Computed values

Crystal; Space group; Case; observed; Theory; Remark; Result
MgCrO4; Cmcm, orthorhombic; uniaxial strain ∥ [001]: +2%, transverse dimensions constant; -; optB88-vdW; -; calculated direct gap Eg,dir 2.486 eV
MoReS3Se; -; 2D form, +0.5% equibiaxial in-plane strain; -; DFT (PBE); -; "mean nearest-neighbour (NN) spacing 2.419 Å; geometric thickness (center to center of the outermost atoms) 3.409 Å; shortest Re nearest-neighbour distance 2.375 Å; largest Re–ligand distance in the first coordination shell 2.520 Å"
Hf2TiGeO8; P2, monoclinic; -; -; DFT (PBEsol); -; formation energy from the elements -3.0 eV atom⁻¹
ScInTe2Se; P2/m, monoclinic; -; -; AM05; -; density of states within about 0.2 eV of the Fermi energy 0.485 states/eV per atom
GaAs; P63/mmc, hexagonal; -; GaAs (F-43m): formation enthalpy -17 kcal/mol (298 K); PET-OMat-S (machine-learned potential); -; formation energy from the elements 0.0 eV atom⁻¹
SiC; P3m1; -; -; AM05; doubtful: it includes the strain energy of another functional's geometry; energy relative to the P63mc phase 0.98 meV per atom
BaFI; F-43m; -; -; PET-MAD-S 1.6 (machine-learned potential); without LO-TO splitting; highest-frequency Γ mode without LO–TO splitting 125 cm^-1
ZrAg5Sn2; Pmm2, orthorhombic; -; -; DFT (r2SCAN); -; volume per atom 20 Å³ per atom